HfZrO₄ (HZO) [Pc, no. 7], nitrogen–titanium defect pair (N_{O}–Ti_{Hf}), polar orthorhombic phase, Hf and Zr in alternate (001) planes, charge +3, on the O site with 2 Hf at 2.04 to 2.13 Å and 1 Zr at 2.17 Å, atom: N with 2 O at 1.45 Å, 1 Ti at 1.98 Å and 1 Hf at 2.35 Å, part of the defect by r²SCAN ΔSCF (remark: such values missed their lab check) => N 1s XPS chemical shift vs. N on the O site (q = -1) 6.43 eV, initial-state contribution to the N 1s core-level shift relative to substitutional N on the O site in charge state -1 5.93 eV, final-state component of the N 1s CLS (vs. N_O with q = -1) 0.50 eV
amorphous Al2O3 with 7.2 OH per nm², N atom (in C10H31N5Ta; bonded to 2 C and Ta; one of 4 alike) of reacted Ta(NMe2)5 (turned into C10H31N5Ta (with H from the slab, on O)), coverage 0.45 per nm² by PBEsol ΔSCF on r²SCAN+rVV10 geometries (remark: not checked against measurements; one small patch, and a learned potential made the glass; the surface is metastable, as it has a lower form; other products may be lower) => nitrogen 1s core-level binding-energy shift relative to N bonded to 2 C and Ta in gaseous Ta[N(CH3)2]5, mean of 5 atoms of this kind -0.04 eV
Si₃N₄/Al₀.₂₅Ga₀.₇₅N (polar faces), N atom (bonded to 1 N at 1.65 Å, 2 Si at 1.75 to 1.86 Å and 1 Ga at 2.10 Å; 3.4 Å from the defect's centre; 1.3 Å into the amorphous Si3N4 from the interface at the metal face (0001) of Al0.25Ga0.75N) at an N dangling bond (backed by two Si and one Al) with Se in place of the N (charge +2; 1.4 Å into the amorphous Si3N4 from the interface at the metal face (0001) of Al0.25Ga0.75N) in a stack by PBEsol ΔSCF on HSE06 geometries (remark: atoms' shifts narrowly missed their lab check; one small model of the interface; includes a wider rearrangement of the stack; its carriers may lie in a trap of the stack's own; a bond of the stack has broken; a final state kept from drawing electrons into an empty level) => N 1s BE shift vs. the same atom without the defect 2.89 eV, N 1s ΔBE, initial-state part (with defect minus without, same atom) 3.26 eV, final-state (screening) contribution to the N 1s binding energy shift relative to the same atom in the defect-free structure -0.37 eV
hydroxylated m-ZrO₂(-111) at a bridging OH coverage of 4.5 nm⁻², N atom (in C4H12N2Zr; bonded to 2 C and Zr, and to Zr of the surface) of the adsorbed product of the step O-H* + O-Zr(NMe2)3* → (O)2Zr(NMe2)2* + HNMe2 (earlier: Zr(NMe2)4 binds at O-H and loses NMe2 as HNMe2), surface coverage 0.75 nm⁻² by PBEsol ΔSCF on r²SCAN+rVV10 geometries (remark: not checked against measurements; the product may have lower forms) => change in N 1s binding energy from that of N bonded to 2 C and Zr in tetrakis(dimethylamino)zirconium vapour -0.30 eV
h-boron nitride [P6₃/mmc, no. 194], boron–boron defect pair (B_{N}–B_{N}), at the measured lattice, charge 0, atom: N with 3 B at 1.39 to 1.42 Å, 2.5 Å from the defect by PBEsol ΔSCF on r²SCAN geometries (remark: such values missed their lab check) => N 1s core-level shift relative to the perfect crystal -0.74 eV
Al₀.₂₅Ga₀.₇₅N(0001) with an overlayer of Al₂O₃, N atom (bonded to 1 Al at 1.89 Å and 3 Ga at 1.95 to 1.97 Å; 3.9 Å from the defect's centre; 6.1 Å into the Al0.25Ga0.75N from the interface at the N face (000-1) of Al0.25Ga0.75N) at interstitial H (charge -1; 4.8 Å into the Al0.25Ga0.75N from the interface at the N face (000-1) of Al0.25Ga0.75N) in a stack by r²SCAN ΔSCF on HSE06 geometries (remark: atoms' shifts narrowly missed their lab check; one small model of the interface; the glass has partly ordered) => N 1s BE shift vs. the same atom without the defect -0.31 eV
bare Si(100), with buckled dimers (p(2×2)), N atom (bonded to 2 C and Ta) of intact adsorbed Ta(NtBu)(NEt2)3, coverage 0.42 per nm² by PBEsol ΔSCF on r²SCAN+rVV10 geometries (remark: not checked against measurements; at best metastable, as a reacted form is lower) => N 1s core-electron binding-energy shift compared with N bonded to 2 C and Ta in isolated gas-phase Ta(NtBu)(NEt2)3 0.50 eV
wurtzite aluminum nitride, germanium–silicon defect pair (Ge_{Al}–Si_{Al}), charge 0, atom: N with 3 Al at 1.87 to 1.88 Å and 1 Ge at 2.02 Å, 2.0 Å from the defect by HSE06 ΔSCF on r²SCAN geometries (remark: such values missed their lab check) => N 1s core-level shift relative to the perfect crystal -0.14 eV
bare (100) face of MgO, N atom (bonded to 2 C and Si, and to Mg of the surface) of intact adsorbed SiH3(NMe2), surface coverage 0.71 nm⁻² by r²SCAN ΔSCF on r²SCAN+rVV10 geometries (remark: not checked against measurements) => core-level N 1s binding-energy shift (relative to N bonded to 2 C and Si in gaseous SiH3(NMe2)) -1.30 eV, initial-state part of the N 1s shift (relative to N bonded to 2 C and Si in gaseous SiH3(NMe2)) -0.02 eV, final-state (screening) part of the N 1s shift (relative to N bonded to 2 C and Si in gaseous SiH3(NMe2)) -1.28 eV
α-cristobalite SiO₂(101) surface with 2.4 OSi(CH3)3 and 2.4 OH groups per nm², N atom (in a molecule with no bond to the surface; bonded to 2 C; accepting an H bond from O) of intact adsorbed imidazole, surface coverage 0.61 nm⁻² by r²SCAN ΔSCF on r²SCAN+rVV10 geometries (remark: not checked against measurements; one of several forms of this termination) => core-level N 1s binding-energy shift (relative to N bonded to 2 C in gaseous imidazole) -0.41 eV, initial-state part of the N 1s shift (relative to N bonded to 2 C in gaseous imidazole) 0.67 eV, final-state (screening) part of the N 1s shift (relative to N bonded to 2 C in gaseous imidazole) -1.08 eV
bare diamond(100), with symmetric dimers (2×1), N atom (bonded to 2 C) of intact adsorbed pyridine, coverage 0.99 per nm² by r²SCAN ΔSCF on r²SCAN+rVV10 geometries (remark: not checked against measurements; less sure, as electrons probably drifted into a level that the hole pulls down) => CLS of N 1s relative to N bonded to 2 C in pyridine vapour -0.81 eV, final-state (screening) part of the N 1s shift (relative to N bonded to 2 C in gaseous pyridine) -1.57 eV
Si₃N₄ layer on the (001) surface of silicon, N atom (bonded to 3 Si at 1.74 to 1.78 Å; 4.3 Å from the defect's centre; 4.5 Å into the amorphous Si3N4 from the interface) at an N vacancy (charge +1; 1.6 Å into the amorphous Si3N4 from the interface) in a stack by r²SCAN ΔSCF on HSE06 geometries (remark: atoms' shifts narrowly missed their lab check; one small model of the interface) => ΔEB(N 1s) referenced to the average line position inside the a-Si₃N₄ layer without the defect 0.34 eV
adsorbate-free Cu (111) facet, N atom (bonded to 2 C and Hf; N-C 1.45 to 1.46 Å, N-Hf 2.06 Å) of intact adsorbed Hf(NEtMe)4, surface coverage 0.67 nm⁻² by r²SCAN ΔSCF on r²SCAN+rVV10 geometries (remark: not checked against measurements; the hole is probably overscreened in this small cell; a charge-transfer final state, so the main line may lie higher) => core-level N 1s binding-energy shift (relative to N bonded to 2 C and Hf in gaseous Hf(NEtMe)4, after adding the adsorbate-free surface's work function) 0.02 eV, final-state (screening) part of the N 1s shift (relative to N bonded to 2 C and Hf in gaseous Hf(NEtMe)4, after adding the adsorbate-free surface's work function) -1.46 eV
bare W(110), N atom (bonded to N and O, and to 2 W of the surface) of intact adsorbed N2O, coverage 0.88 per nm² by RPBE ΔSCF on r²SCAN+rVV10 geometries (remark: not checked against measurements; at best metastable, as a reacted form is lower) => core-level N 1s binding-energy shift (relative to N bonded to N and O in gaseous N2O, after adding the adsorbate-free surface's work function) -7.59 eV
fully strained Al₀.₂₅Ga₀.₇₅N epilayer on GaN(0001), N atom (bonded to 4 Ga at 1.91 to 1.99 Å; 2.3 Å from the defect's centre; 3.6 Å into the GaN from the interface at the N face (000-1) of GaN) at interstitial H (charge -1; 2.3 Å into the GaN from the interface at the N face (000-1) of GaN) in a stack by r²SCAN ΔSCF on HSE06 geometries (remark: atoms' shifts narrowly missed their lab check; one small model of the interface; the alloy is an ordered stand-in) => N 1s binding energy minus its average over interior sites of the GaN without the defect -0.60 eV
pristine monoclinic HfO₂(-111), N atom (bonded to 2 C and Zr; one of 2 alike) of intact adsorbed Zr(NMe2)4, surface coverage 0.76 nm⁻² by PBEsol ΔSCF on r²SCAN+rVV10 geometries (remark: not checked against measurements) => change in N 1s binding energy from that of N bonded to 2 C and Zr in tetrakis(dimethylamino)zirconium vapour -0.37 eV